Compound & Symmetry & System & Functional & Remark & Formation energy [eV] \\
\hline
AlBiO4 & Cmmm & neutral Al vacancy, 24-atom cell, from the pure elements & PBEsol+D3(BJ) & doubtful: it includes the strain energy of another functional's geometry & 12.89 \\
rock-salt scandium(III) nitride & - & neutral vacancy on the Sc sublattice, 32-atom cell, Sc-rich & PBEsol & - & 9.64 \\
YFe3Ni2 & P6/mmm & neutral antisite Y on the Fe sublattice, 36-atom cell, from the pure elements & SevenNet-0 (machine-learned potential) & - & 1.11 \\
TiMnFePt & F-43m & neutral vacancy on the Fe sublattice, 32-atom cell, from the pure elements & PBEsol & - & 1.02 \\
Mg3Zn3S4Se2 & Cm & neutral vacancy on the Zn sublattice (site 2 of 3), 36-atom cell, from the pure elements & r2SCAN & - & 4.12 \\
Sn5Ge3Si4 & P1 & neutral vacancy on the Ge sublattice (next to 1 Ge, 2 Si and 1 Sn), 24-atom cell, from the pure elements & r²SCAN+SOC & doubtful & 1.57 \\
Sr2AgCu3P4 & P-4m2 & neutral vacancy on the P sublattice (site 2 of 3), 30-atom cell, from the pure elements & r²SCAN+SOC & doubtful: it includes the strain energy of another functional's geometry & 0.14 \\
HfSeTe & C2/m & neutral Hf interstitial, 36-atom cell, from the pure elements & PET-OMat-S (machine-learned potential) & doubtful: it includes the strain energy of another functional's geometry & -0.69 \\